First-principles data

r²SCAN run on triclinic HfZr5N6 (P-1), lead substitutional on zirconium (Pb_Zr) (site 2 of 3), 1 in 10 finished: density of states within about 0.4 eV of the Fermi level = 0.296 states/eV per atom
r²SCAN run on TiPt3Si4 (Pm), As substituting for Si (site 1 of 4), 1 in 16 finished: density of states within about 0.4 eV of the Fermi level = 0.454 states/eV per atom
PBE run on triclinic Al2TaNbN4O2 (P1), neutral nitrogen vacancy (V_N) (site 4 of 4), 30-atom cell, from the pure elements finished: defect formation energy = 4.00 eV
PET-OMat-S (machine-learned potential) run on orthorhombic PdPtGeSi(100) slab (Pmn2_1), 5.4 Å film finished: surface energy = 1.14 J/m2